Calculated properties

Within HSE06 hybrid DFT, an O vacancy with added NH near the interface of amorphous SiO2 on amorphous InGaZnO4 (model 2) (0.5 Å into the amorphous InGaZnO4 from interface 2) (remark: one site in one model; shallow levels aren't counted; the passivant doesn't stay bonded at the defect) is found to have a stable charge state q at E_F = E_V (amorphous InGaZnO4) of 2 e and a stable defect charge for the Fermi level at the bottom of the conduction band of amorphous InGaZnO4 of 0.00 e.